Computed values

Calculations on BaSrNb2O6 (P4/mmm) (at 5 GPa) with PBEsol yield a volume of 13 Å³ per atom.
Calculations on orthorhombic Pb2SbVO6 (Amm2, no. 38) (+0.75% biaxial strain in the (100) plane) with PBE yield a lattice constant a of 7.635 Å, a lattice constant b of 6.283 Å, a lattice constant c of 8.185 Å, a density of 5.777 g/cm³, a mean distance to the nearest neighbour of 1.938 Å and a shortest distance from V to its first shell of neighbours of 1.699 Å.